{"formula": "insertion reaction TaI5 + GeH2 → Ta(GeH2I)I4 in the gas phase", "xc": "ωB97X-D3(BJ)", "remark": "the bond is only partly broken in the product", "q_Hirshfeld(Ta) in the product [e]": 0.25, "q_Hirshfeld(Ge) in the product [e]": 0.14}
{"formula": "addition reaction Ta((CH3)3CN)(N(CH3)2)3 + BCl3 → Ta(BCl2NC(CH3)3)(N(CH3)2)3Cl in the gas phase", "xc": "ωB97X-D3(BJ)", "remark": "a species has a lower, rearranged form", "q_Hirshfeld(Ta) in the product [e]": 0.68, "q_Hirshfeld(B) in the product [e]": 0.14}